Compound & System & Theory & Remark & Shortest F-Al distance from the solute [Å] & Voronoi volume of the F solute [Å³] \\
\hline
interstitial F in the coincidence interface of θ-CuAl2(001), terminated by Al, with WC-type TaN(0001), terminated by Ta & preferred site, area per solute 1.08 nm², surface cell ratio 3:15, relative rotation 15°, residual TaN strain 0.1% / -3.7% & r2SCAN & an idealized interface, with no sites tried inside the TaN & 1.92 & 14.3 \\